First-principles data

Crystal, Symmetry, System, Theory, Remark, Result
adsorbate-free β-phase Ga2O3(010), -, "ordered monolayer of the sulfonic acid C6H6O3S (R-SO3H → RSO3* + H*, R = phenyl, H* on a surface anion), 1.46 molecules per nm², 1 per cell", optB88-vdW on rev-vdW-DF2 geometries, "not checked against measurements; the uncoated surface has a lower, rebuilt form", "average reaction energy per adsorbate (uncoated surface and gas as reference, negative = favourable) -3.95 eV"
cubic GaAl3P4, P-43m, "Cr_{Al} defect, an ordered alloy", DD-RSH-CAM, this method missed its lab check, most positive stable charge state 1 e; q_min (lowest stable charge state) -1 e